tetragonal Cu₄Ca₄SbAs₃ (I4mm, #107) by HSE (remark: doubtful) => theoretical band gap E_g 0.3 eV
monoclinic Ga₄Ag₄Sc₃Zr (C2/m, #12) by HISS => theoretical band gap E_g 0.0 eV
trigonal Cd₂BeTe₃ (P3m1, #156) by rev-vdW-DF2 => theoretical band gap E_g 1.0 eV
tetragonal Sc₂AsSe (P4/mmm, #123) by MACE-MPA-0 (machine-learned potential) => cell volume per atom 20 Å3/atom
orthorhombic Zr₃GeO₈ (Pmmm, #47) by GGA-PBEsol => average high-frequency dielectric constant 5.190, n_∞ (orientational average) 2.278
gamma-TiAl (P4/mmm), -3% uniaxial strain along [001], other dimensions held by optB88-vdW => theoretical band gap E_g 0.0 eV [observed: unstrained TiAl (phase not stated): band gap = 0 eV (metallic, no gap)]
tetragonal InPt₂Fe (P4/mmm, #123) by r²SCAN (remark: not the ground state; without LO-TO splitting) => ω_max(Γ) 240 cm^-1
Hg2MnZnS2Se2 (P1), +1.5% biaxial strain in the (001) plane by r²SCAN => cell parameter a 4.170 Å, lattice constant b 7.246 Å, unit-cell parameter c 7.819 Å, D_calc 6.131 g/cc, average nearest-neighbor distance ⟨d_NN⟩ 2.477 Å, min. Zn–1NN distance 2.383 Å
orthorhombic Cr₃VB₂ (Fmm2, #42), uniaxial strain ∥ [001]: -0.8% by PET-OMat-S (machine-learned potential) (remark: without LO-TO splitting) => ω_max(Γ) 638 cm^-1
Zr2IClBr4 (Pm) by rVV10 => minimum optical phonon frequency ω_min at the Γ point (imaginary modes negative) 47.47 cm^-1
monoclinic GaCl₂I (C2/m, #12), at 4.5 GPa by r²SCAN+rVV10 => theoretical band gap E_g 3.4 eV
tetragonal PdFe₂Mn (I4/mmm, #139) by GGA-PBEsol (remark: not the ground state) => magnetic moment per atom 2.2 μ_B/atom
monoclinic MoB₃ (C2/m, #12) by GGA-PBEsol => cell volume per atom 8 Å3/atom
triclinic Ga₃Sr₂Ba (P-1, #2) by r²SCAN => formation energy from the elements -0.5 eV per atom
Cu3Zn (P-6m2) by r²SCAN => cell parameter a 2.576 Å, unit-cell parameter c 8.325 Å, D_calc 8.889 g/cc, average nearest-neighbor distance ⟨d_NN⟩ 2.538 Å
tetragonal CdAg₂I₄ (I-42m, #121) by HSE => minimum optical phonon frequency ω_min at the Γ point (imaginary modes negative) 29.97 cm^-1
orthorhombic As₂S₃ (Pnma, #62) by rVV10 (remark: without LO-TO splitting) => ω_max(Γ) 365 cm^-1
monoclinic CdZnCo₄Zr₂Hf₂ (C2, #5) by HSE => D(E) averaged from about 0.4 eV below to about 0.4 eV above E_F 0.475 states/eV per atom, mixing energy relative to HfZrCo₂Zn and HfZrCo₂Cd in the Imm2 structure -4.972 meV atom⁻¹
monoclinic SrGe₂Br₅Cl (Cm, #8) by B1WC => theoretical smallest direct gap 3.680 eV
orthorhombic Al₃GaPAs₃ (Amm2, #38), +3% (001) biaxial strain by r²SCAN => theoretical band gap E_g 1.2 eV
cubic AgAuYMg (F-43m, #216) by PET-OMAD-S (machine-learned potential) (remark: without LO-TO splitting) => ω_max(Γ) 214 cm^-1
Cd5ZnS4Se2 (P3m1) by r²SCAN => effective mass of electrons 0.14 m0
tetragonal ZnAg₂SiO₄ (I-42m, #121) by r²SCAN => formation energy from the elements -1.6 eV per atom
In2Al2P3Sb (Cm) by AM05 (remark: doubtful: it includes the strain energy of another functional's geometry) => formation energy from the elements -0.3 eV per atom